Compound & System & Theory & Remark & Result \\
\hline
a-SiO2 with a surface OH coverage of 4.1 per nm² & reaction [C2H3O2]* + Mo(cht)(CO)3 → [C2H3O2]Mo(cht)(CO)2* + CO (Mo(cht)(CO)3 = tricarbonyl(cycloheptatriene)molybdenum) at a full inhibitor layer of acetic acid (bound by AcOH + OH* → C2H3O2* + H2O; 3.4 per nm²), less one molecule per cell,, A = 1.45 nm² per cell & HSE06-D3(BJ)//r2SCAN+rVV10 & not checked against measurements; an unconfirmed saddle; one patch of a glass that a learned potential made; the slab has a lower form & ΔE‡ relative to the separated reactants 0.93 eV; activation energy E_a referenced to the adsorbed state 1.79 eV \\
clean TiN (100) facet & reaction [C6H6N]* + MoOCl4 → Cl* + [C6H6N]MoOCl3 at a full inhibitor layer of aniline (bound by aniline → C6H6N* + ½ H2; 4.5 per nm²), A = 1.78 nm² per cell & r2SCAN+rVV10 & not checked against measurements; an unconfirmed saddle; other bonds change too & ΔE‡ relative to the separated reactants -1.06 eV \\
amorphous Al2O3 substrate (OH density 7.2/nm²) after the tetrakis(dimethylamino)molybdenum precursor chemisorbs on O-H* and loses one ligand as dimethylamine to leave O-Mo(NMe2)3* & reaction Mo(NMe2)3* + H2 → MoH(NMe2)2* + HNMe2, A = 1.11 nm² per cell & rev-vdW-DF2//r2SCAN+rVV10 & not checked against measurements; a spin crossing wasn't calculated; a structure isn't fully relaxed; one patch of a glass that a learned potential made; the path was followed in a higher electronic state; the precursor's own reaction is doubtful; the slab has a lower form & ΔE‡ relative to the separated reactants 0.60 eV; maximum barrier from a local minimum on the reaction path 0.78 eV \\
clean (110) surface of tungsten & reaction Ta(NtBu)(NMe2)3 → C10H26N4Ta* + H* (by C-H scission; Ta(NtBu)(NMe2)3 = (tert-butylimido)tris(dimethylamido)tantalum) at a full inhibitor layer of aniline (bound by aniline → C6H6N* + ½ H2; 2.0 per nm²), A = 1.48 nm² per cell & rev-vdW-DF2//r2SCAN+rVV10 & not checked against measurements & ΔE‡ relative to the separated reactants -0.35 eV; activation energy E_a referenced to the adsorbed state 0.61 eV; TS energy on the inhibited surface relative to that on the uninhibited surface, each at its best site 3.03 eV; reaction energy from the separated reactants to the adsorbed products -1.15 eV \\
amorphous Si3N4 with 4.3 NH2 and 4.3 NH per nm² & reaction [C6H4N3]* + Mo(CO)6 → [C6H4N3]Mo(CO)5* + CO at a full inhibitor layer of benzotriazole (bound by benzotriazole + NH2* → C6H4N3* + NH3; 3.4 per nm²), less one molecule per cell,, 1.16 nm² cell & HSE06-D3(BJ)//r2SCAN+rVV10 & not checked against measurements; an unconfirmed saddle; its edge-sharing tetrahedra may be unusually reactive; one patch of a glass that a learned potential made; the slab has a lower form & ΔE‡ relative to the separated reactants 0.62 eV; activation energy E_a referenced to the adsorbed state 1.37 eV \\
clean (111) surface of copper & reaction Hf(OiPr)4 → C12H27HfO4* + H* (by C-H scission; Hf(OiPr)4 = tetraisopropoxohafnium) at a full inhibitor layer of aniline (bound by aniline → C6H6N* + ½ H2; 5.4 per nm²), less one molecule per cell,, A = 1.48 nm² per cell & r2SCAN+rVV10 & not checked against measurements & ΔE‡ relative to the separated reactants 0.76 eV; activation energy E_a referenced to the adsorbed state 1.63 eV; TS energy on the inhibited surface relative to that on the uninhibited surface, each at its best site 1.78 eV; reaction energy from the separated reactants to the adsorbed products 0.17 eV \\
a-Ta2O5 with a surface OH coverage of 4.7 per nm² & reaction [C5H7O2]* + Ru(tmm)(CO)3 → [C5H7O2]Ru(tmm)(CO)2* + CO (Ru(tmm)(CO)3 = tricarbonyl(trimethylenemethane)ruthenium) at a full inhibitor layer of acetylacetone (enol) (bound by Hacac + OH* → C5H7O2* + H2O; 3.1 per nm²), A = 1.27 nm² per cell & rev-vdW-DF2//r2SCAN+rVV10 & not checked against measurements; an unconfirmed saddle; one patch of a glass that a learned potential made; the slab has a lower form & ΔE‡ relative to the separated reactants 1.61 eV; activation energy E_a referenced to the adsorbed state 2.24 eV \\
bare Ru(0001) & reaction [C4H6O]H* + RuO4 → [C4H6O]ORuO2(OH)* at a full inhibitor layer of butanal (bound by butanal → C4H7O* + ½ H2; 3.8 per nm²), 1.57 nm² cell & rev-vdW-DF2//r2SCAN+rVV10 & not checked against measurements; its electronic state is in doubt & ΔE‡ relative to the separated reactants -0.36 eV \\
monoclinic ZrO2(-111), hydroxylated (4.5 bridging OH per nm²) & reaction O-H* + HfCp2Me2 → O-Hf(C5H5)2Me* + CH4 (HfCp2Me2 = bis(cyclopentadienyl)dimethylhafnium), A = 1.33 nm² per cell & r2SCAN+rVV10 & this method missed its lab check on barriers & ΔE‡ relative to the separated reactants -0.66 eV \\
a-HfO2 with a surface OH coverage of 6.7 per nm² & reaction Hf(NMe2)4 → HfC8H24N4(H)* (in which the surface's O-H bond parts, with what it took from the surface in brackets; Hf(NMe2)4 = tetrakis(dimethylamido)hafnium) at a full inhibitor layer of chlorotrimethylsilane (bound by SiMe3Cl + H* → SiC3H9* + HCl; 2.5 per nm²), A = 1.19 nm² per cell & r2SCAN+rVV10 & not checked against measurements; one patch of a glass that a learned potential made & ΔE‡ relative to the separated reactants -0.47 eV; activation energy E_a referenced to the adsorbed state 0.44 eV; TS energy on the inhibited surface relative to that on the uninhibited surface, each at its best site 1.99 eV \\
low-k organosilicate glass (SiCOH) with a 2:3 CH3:Si ratio (Si27C18O45H54 supercell) & reaction Si-O + H2 → Si-H + H-O of one molecule with one Si-O bond, mean value for 3 representative bonds & r2SCAN on r2SCAN+rVV10 geometries & barely checked against measurements; the glass is a bond-switching model; probably about 0.2 eV too low, to judge by coupled cluster on molecules & saddle-point energy (isolated molecule + pristine glass taken as zero) 2.81 eV; E_act with respect to the molecule's most favorable state next to the bond 2.81 eV \\
amorphous SiCN:H with a hydrogen content of 39 at.% (simulation cell Si36N22C28H54) & reaction Si-N + H2S → Si-SH + H-N of one molecule with one Si-N bond, for one 1.81 Å bond taken as typical, with N (3-fold coordinated by Si, at 109° and 123° to the bond) displaced from the attacked Si (coordinated to 1 H, 1 N and 2 C) & rev-vdW-DF2 on r2SCAN+rVV10 geometries & barely checked against measurements; the glass is a bond-switching model; probably about 0.2 eV too low, to judge by coupled cluster on molecules; includes a lasting rearrangement of the glass & saddle-point energy (isolated molecule + pristine glass taken as zero) 1.15 eV \\